First-principles data

With mBEEF, we obtain for a neutral In vacancy (site 1 of 4) in In4P3Sb [P1] (32-atom cell) a total spin moment per cell of 0.998 Bohr magnetons and a largest atomic spin magnetic moment of 0.215 Bohr magnetons.
With PBEsol, we obtain for the neutral V_Tl defect in osmium thallium chloride (OsTlCl6) [R-3m] (supercell of 32 atoms) (remark: doubtful) a total spin moment per cell of 0.000 Bohr magnetons and a largest atomic spin magnetic moment of 1.362 Bohr magnetons.